crystal; space group; system; theory; result
Hf2PdIr; Fm-3m, no. 225; using the Hf2MnIr cell parameters; r²SCAN; "mean nearest-neighbor separation 2.772 Å; average Pd-site bond length (8 nearest neighbors) 2.772 Å"
layered perovskite distrontium titanate; -; under +1.2% shear between [110] and [001]; r²SCAN; "mean nearest-neighbor separation 2.109 Å; smallest first-neighbour distance of strontium 2.477 Å; first-shell Sr bond distance (max.) 2.761 Å"
Au3ZnAl2; P4/mmm, no. 123; using the Ni3ZnAl2 cell parameters; r²SCAN; "mean nearest-neighbor separation 2.465 Å; average Au-site bond length (8 nearest neighbors) 2.476 Å"
AsNO; I2_12_12_1, no. 24; using the PNO cell parameters; r²SCAN; "mean nearest-neighbor separation 1.732 Å; average As-site bond length (4 nearest neighbors) 1.735 Å"